Within PBEsol, UNaKCsCl$_6$ (space group F-43m) is found to have a net spin moment of 0.30 μ_B/atom.
Within mBEEF, the (100) surface of FeHfGe (space group I4/mmm) (3.7 Å thick) is found to have a net spin moment of 0.51 μ_B/atom.